| Crystal | Case | Method | Largest linear strain of the host on filling with lithium [%] | Average Li intercalation voltage [V] | Specific capacity Q at full Li insertion [mAh/g] |
|---|---|---|---|---|---|
| R-diniobium pentoxide | element: Li | r²SCAN | 2.6 | 1.59 | 98 |